First-principles data

[r²SCAN] S_Ge on the film side of the a-Ti0.50(Si,Ge)0.50/Si0.5Ge0.5 contact (wide sample 3, site 3, neighbors: 4 Ti + 3 Si): dopant-induced volume change = 5.28 Å3, energy remaining after the dopant is removed = 0.24 eV, unsigned residual change in volume following dopant removal = 1.1 Å3
[r²SCAN] Ga_Si at the a-Ti0.50(Si,Ge)0.50/Si0.5Ge0.5 contact (sample 17, plane 4, site 1, neighbours: 2 Ge, 2 Si): dopant-induced volume change = -1.14 Å3, energy remaining after the dopant is removed = 0.00070 eV, unsigned residual change in volume following dopant removal = 0.45 Å3
[r²SCAN] Sb for Si in the film (site 13, with 5 Ti and 4 Si as neighbours) at a contact of amorphous Ti0.33Si0.67 on Si, sample 4: dopant-induced volume change = 9.04 Å3, energy remaining after the dopant is removed = 0.0011 eV, unsigned residual change in volume following dopant removal = 0.11 Å3
[r²SCAN] wide sample 8 of an amorphous Ti0.50(Si,Ge)0.50 contact to Si0.5Ge0.5 with B inserted in a void within the film (site 1, without neighbours): dopant-induced volume change = 6.76 Å3, energy remaining after the dopant is removed = 0.00098 eV, unsigned residual change in volume following dopant removal = 0.090 Å3
[r²SCAN] Sn-on-Si defect in atomic layer 4 (site 1, next to 4 Si atoms) of the Si/amorphous Ni0.50Si0.50 junction, sample 2: dopant-induced volume change = 7.84 Å3, energy remaining after the dopant is removed = 0.00097 eV, unsigned residual change in volume following dopant removal = 0.043 Å3
[r²SCAN] Al impurity on the Si site surrounded by 7 Ti and 3 Si (site 11) in the amorphous layer of an a-Ti0.50(Si,Ge)0.50/Si0.5Ge0.5 contact (wide sample 3): dopant-induced volume change = 3.86 Å3, energy remaining after the dopant is removed = 0.00096 eV, unsigned residual change in volume following dopant removal = 0.17 Å3
[r²SCAN] B-on-Si defect in atomic layer 2 (site 1, next to 4 Si atoms) of the Si/amorphous Ti0.50Si0.50 junction, sample 23: dopant-induced volume change = -9.98 Å3, energy remaining after the dopant is removed = 8e-05 eV, unsigned residual change in volume following dopant removal = 0.11 Å3
[r²SCAN] As for Ge in the film (site 5, with 3 Ti and 2 Si as neighbours) at a contact of amorphous Ti0.33(Si,Ge)0.67 on Si0.5Ge0.5, sample 3: dopant-induced volume change = -2.81 Å3, energy remaining after the dopant is removed = 0.00038 eV, unsigned residual change in volume following dopant removal = 0.027 Å3